{"formula": "CuGa4", "sg": "I4/mmm", "xc": "vdW-DF-cx", "crystal density [g cm⁻³]": 6.75, "energy relative to the most stable decomposition products [meV per atom]": 29, "electronic DOS g(E_F) [per eV per atom]": 0.33}
{"formula": "MgGeN2", "sg": "Pmc21", "xc": "r²SCAN", "crystal density [g cm⁻³]": 4.44, "energy relative to the most stable decomposition products [meV per atom]": 38, "cohesive energy per atom [eV atom⁻¹]": 4.49, "experimental value": "MgGeN2 (Pna21): density = 4.41 g/cm³ (X-ray density, X-ray powder diffraction)"}
{"formula": "InSnBi2", "sg": "P-4m2", "xc": "optB88-vdW", "crystal density [g cm⁻³]": 8.54, "energy relative to the most stable decomposition products [meV per atom]": 25, "electronic DOS g(E_F) [per eV per atom]": 0.40}
{"formula": "Cu2Sc2Ge4O13", "sg": "P21/m", "xc": "r2SCAN+U", "crystal density [g cm⁻³]": 4.52, "energy relative to the most stable decomposition products [meV per atom]": 8}
{"formula": "Cs2WO2F4", "sg": "C2/c", "xc": "r²SCAN", "crystal density [g cm⁻³]": 5.37, "energy relative to the most stable decomposition products [meV per atom]": -74, "cohesive energy per atom [eV atom⁻¹]": 4.96}
{"formula": "Pb4MgSe5", "sg": "I4/m", "xc": "r2SCAN+rVV10", "crystal density [g cm⁻³]": 7.56, "energy relative to the most stable decomposition products [meV per atom]": 33, "cohesive energy per atom [eV atom⁻¹]": 3.57}
{"formula": "Li3Ca2N2", "sg": "R-3m", "xc": "r²SCAN", "crystal density [g cm⁻³]": 1.87, "energy relative to the most stable decomposition products [meV per atom]": 83, "cohesive energy per atom [eV atom⁻¹]": 3.22, "electronic DOS g(E_F) [per eV per atom]": 0.12}
{"formula": "KVTeO6", "sg": "Ima2", "xc": "r2SCAN+U", "crystal density [g cm⁻³]": 3.99}
{"formula": "KBa2Nb4O12", "sg": "I4/mmm", "xc": "r²SCAN", "crystal density [g cm⁻³]": 5.58, "energy relative to the most stable decomposition products [meV per atom]": 33, "cohesive energy per atom [eV atom⁻¹]": 6.42, "electronic DOS g(E_F) [per eV per atom]": 0.16}
{"formula": "strontium metatantalate", "sg": "P-31m", "xc": "r²SCAN", "crystal density [g cm⁻³]": 6.98, "energy relative to the most stable decomposition products [meV per atom]": 36, "cohesive energy per atom [eV atom⁻¹]": 7.12}
{"formula": "MoSiP3", "sg": "P-3m1", "xc": "rev-vdW-DF2", "crystal density [g cm⁻³]": 4.03, "energy relative to the most stable decomposition products [meV per atom]": 36}
{"formula": "osmium disilicide", "sg": "C2/m", "xc": "GGA-PBEsol", "crystal density [g cm⁻³]": 9.75, "energy relative to the most stable decomposition products [meV per atom]": 27, "electronic DOS g(E_F) [per eV per atom]": 0.13, "experimental value": "OsSi2 (orthorhombic, Cmce): density = 9.66 g/cm³ (X-ray density, X-ray diffraction)"}
{"formula": "CaMo3O6", "sg": "Cm", "xc": "r²SCAN", "crystal density [g cm⁻³]": 5.51, "energy relative to the most stable decomposition products [meV per atom]": 128, "cohesive energy per atom [eV atom⁻¹]": 5.80}
{"formula": "CuZnAsO4", "sg": "P31", "xc": "r2SCAN+U", "crystal density [g cm⁻³]": 4.48, "energy relative to the most stable decomposition products [meV per atom]": 82}
{"formula": "vacancy-ordered double perovskite Cs2SnCl6", "sg": "Fm-3m", "xc": "r²SCAN", "crystal density [g cm⁻³]": 3.45, "energy relative to the most stable decomposition products [meV per atom]": -85, "cohesive energy per atom [eV atom⁻¹]": 3.18}
{"formula": "Tc3Ge", "sg": "P63/mmc", "xc": "r²SCAN", "crystal density [g cm⁻³]": 10.70, "energy relative to the most stable decomposition products [meV per atom]": 155, "cohesive energy per atom [eV atom⁻¹]": 5.61, "electronic DOS g(E_F) [per eV per atom]": 1.09}
{"formula": "FeB-type hafnium monosilicide", "xc": "r²SCAN", "crystal density [g cm⁻³]": 10.13, "energy relative to the most stable decomposition products [meV per atom]": -84, "cohesive energy per atom [eV atom⁻¹]": 6.37, "electronic DOS g(E_F) [per eV per atom]": 0.19, "experimental value": "density = 10.27 g/cm³ (FeB type)"}
{"formula": "IrPtGa3", "sg": "Pnc2", "xc": "r²SCAN", "crystal density [g cm⁻³]": 12.60, "cohesive energy per atom [eV atom⁻¹]": 4.82, "electronic DOS g(E_F) [per eV per atom]": 0.103}
{"formula": "LaBe2B3O8", "sg": "Cc", "xc": "r2SCAN+rVV10", "crystal density [g cm⁻³]": 4.63, "energy relative to the most stable decomposition products [meV per atom]": 65, "cohesive energy per atom [eV atom⁻¹]": 6.81}
{"formula": "Be3SiSb2Te2", "sg": "P-4m2", "xc": "r2SCAN+rVV10", "crystal density [g cm⁻³]": 4.91, "energy relative to the most stable decomposition products [meV per atom]": 33, "cohesive energy per atom [eV atom⁻¹]": 3.58}
{"formula": "CuNb2O6", "sg": "P21/c", "xc": "r2SCAN+U", "crystal density [g cm⁻³]": 5.53, "energy relative to the most stable decomposition products [meV per atom]": 30, "experimental value": "CuNb2O6 (phase not stated): density = 5.6 g/cm³"}
{"formula": "Be2Ga2SnO7", "sg": "Cmc21", "xc": "r²SCAN", "crystal density [g cm⁻³]": 4.78, "energy relative to the most stable decomposition products [meV per atom]": 106, "cohesive energy per atom [eV atom⁻¹]": 5.26}
{"formula": "Nb4NiP", "sg": "P4/mcc", "xc": "r2SCAN+rVV10", "crystal density [g cm⁻³]": 8.24, "energy relative to the most stable decomposition products [meV per atom]": 100, "cohesive energy per atom [eV atom⁻¹]": 6.43, "electronic DOS g(E_F) [per eV per atom]": 0.72}
{"formula": "Ni4(SeO3)2ClF3", "sg": "Pc", "xc": "r²SCAN", "crystal density [g cm⁻³]": 4.85, "energy relative to the most stable decomposition products [meV per atom]": 43, "cohesive energy per atom [eV atom⁻¹]": 4.13}
{"formula": "MgAuSb", "sg": "F-43m", "xc": "r2SCAN+rVV10", "crystal density [g cm⁻³]": 8.49, "energy relative to the most stable decomposition products [meV per atom]": -69, "cohesive energy per atom [eV atom⁻¹]": 3.27, "electronic DOS g(E_F) [per eV per atom]": 0.13}
{"formula": "Cs2Cu3SnF12", "sg": "P21/c", "xc": "r²SCAN", "crystal density [g cm⁻³]": 4.52, "energy relative to the most stable decomposition products [meV per atom]": -2, "cohesive energy per atom [eV atom⁻¹]": 3.92}
{"formula": "LiPd3H4", "sg": "Pbam", "xc": "r²SCAN", "crystal density [g cm⁻³]": 7.47, "energy relative to the most stable decomposition products [meV per atom]": 44, "cohesive energy per atom [eV atom⁻¹]": 3.11, "electronic DOS g(E_F) [per eV per atom]": 0.19}
{"formula": "Hf2Zr6C3", "sg": "R-3m", "xc": "r²SCAN", "crystal density [g cm⁻³]": 7.95, "energy relative to the most stable decomposition products [meV per atom]": 34, "cohesive energy per atom [eV atom⁻¹]": 6.93, "electronic DOS g(E_F) [per eV per atom]": 0.49}
{"formula": "Lu4HfTi3O14", "sg": "Cm", "xc": "r2SCAN+U", "crystal density [g cm⁻³]": 7.93, "energy relative to the most stable decomposition products [meV per atom]": 24}
{"formula": "Nb2PdTe6", "sg": "C2/m", "xc": "r²SCAN", "crystal density [g cm⁻³]": 7.07, "energy relative to the most stable decomposition products [meV per atom]": 40, "cohesive energy per atom [eV atom⁻¹]": 3.84, "electronic DOS g(E_F) [per eV per atom]": 0.40}
{"formula": "Y4As3Se", "sg": "Pm-3m", "xc": "r²SCAN", "crystal density [g cm⁻³]": 5.60, "energy relative to the most stable decomposition products [meV per atom]": 7, "cohesive energy per atom [eV atom⁻¹]": 5.37, "electronic DOS g(E_F) [per eV per atom]": 0.21}
{"formula": "Hf4C3N", "sg": "R-3m", "xc": "r²SCAN", "crystal density [g cm⁻³]": 12.89, "energy relative to the most stable decomposition products [meV per atom]": 8, "cohesive energy per atom [eV atom⁻¹]": 7.98, "electronic DOS g(E_F) [per eV per atom]": 0.139}